B2Ni3 in No. 71, +2% uniaxial deformation along [001], cell otherwise fixed; GGA-PBEsol; electronic DOS in a window of about ±0.2 eV centered on the Fermi energy 0.412 states/eV per atom; E_strain 3.835 meV per atom; σ_uniaxial (tensile > 0) 7.258 GPa
Se6Sn2Ta in No. 12; r2SCAN meta-GGA; electronic DOS in a window of about ±0.2 eV centered on the Fermi energy 0.194 states/eV per atom
Sr4CaCu in P4/mmm; HSEsol (remark: doubtful); electronic DOS in a window of about ±0.2 eV centered on the Fermi energy 0.906 states/eV per atom
Hf2TaPdSi4 in Pmm2; GGA-PBEsol; electronic DOS in a window of about ±0.2 eV centered on the Fermi energy 0.538 states/eV per atom
Sc4S3 in R-3m; rev-vdW-DF2; electronic DOS in a window of about ±0.2 eV centered on the Fermi energy 0.600 states/eV per atom
CGe3Pb4 in No. 156; MS1; electronic DOS in a window of about ±0.2 eV centered on the Fermi energy 0.298 states/eV per atom
PtGe3Ni2Si3 in Amm2; rSCAN; electronic DOS in a window of about ±0.2 eV centered on the Fermi energy 0.381 states/eV per atom
AlB2-type PuB2 in P6/mmm, +1% uniaxial strain along [0001]; v2-sregTM (remark: not the ground state); electronic DOS in a window of about ±0.2 eV centered on the Fermi energy 1.067 states/eV per atom; average electron speed at the Fermi level 2.029 10⁵ m/s; spin polarization around the Fermi energy 60.77 %; maximum site-projected spin moment 3.912 Bohr magnetons
SrCoZnGa2 in P4/mmm; DFT-LDA; electronic DOS in a window of about ±0.2 eV centered on the Fermi energy 0.684 states/eV per atom
Ti5Co4Cu in P4/mmm; v2-sregTM; electronic DOS in a window of about ±0.2 eV centered on the Fermi energy 0.850 states/eV per atom; spin polarization around the Fermi energy 46.44 %; maximum site-projected spin moment 1.037 Bohr magnetons
Hf3Al in Pm-3n, on the lattice of Nb3Al; SG4; electronic DOS in a window of about ±0.2 eV centered on the Fermi energy 0.991 states/eV per atom
Fe4Ga3Ge in No. 123; GGA-PBEsol; electronic DOS in a window of about ±0.2 eV centered on the Fermi energy 1.000 states/eV per atom; spin polarization around the Fermi energy -53.34 %; Voigt–Reuss–Hill shear modulus 93.88 GPa; E_VRH 243.5 GPa; C11 291.6 GPa; C12 156.7 GPa
MoReSe4 in No. 65; GGA-PBEsol; electronic DOS in a window of about ±0.2 eV centered on the Fermi energy 0.581 states/eV per atom
Co4CuNi3 in No. 12; r2SCAN meta-GGA; electronic DOS in a window of about ±0.2 eV centered on the Fermi energy 0.955 states/eV per atom; spin polarization around the Fermi energy -71.37 %; maximum site-projected spin moment 1.913 Bohr magnetons
rhombohedral bismuth, uniaxially strained by +0.75% along [11-20]; WC (remark: doubtful: the k-mesh, or the interpolation on it, may be too coarse); electronic DOS in a window of about ±0.2 eV centered on the Fermi energy 0.122 states/eV per atom
Cu2FeGa in No. 225, at a pressure of 6 GPa; v2-sregTM; electronic DOS in a window of about ±0.2 eV centered on the Fermi energy 0.795 states/eV per atom; average electron speed at the Fermi level 3.766 10⁵ m/s; spin polarization around the Fermi energy -63.64 %; maximum site-projected spin moment 2.715 Bohr magnetons